Computed values

When SiMe3(NMe2) adsorbed on a free monolayer of MoSe2 (coverage 0.66 per nm², intact) is calculated with r²SCAN+rVV10, the min. nonbonded d(H···Se), H in adsorbate, Se in surface is 2.99 Å and the largest change in silicon-nitrogen bond length on adsorption is 0.011 Å.